When RhClIBr (C2, no. 5) is calculated with SCAN+rVV10, the energy of mixing from RhClI2 and RhClBr2 in the C2/m structure is 6.319 meV/atom.